First-principles data

BEEF-vdW on rev-vdW-DF2 geometries run on bare Ni(111), ordered monolayer of the thiol C6H6S (R-SH → RS* + ½ H2, R = phenyl) (remark: this kind of calculation missed its lab check; at one density or more, a ring has leant over, and binds through its carbons) finished: molecular areal density of lowest energy per molecule (candidates 3.21, 3.85 and 4.81) = 4.81 molecules/nm²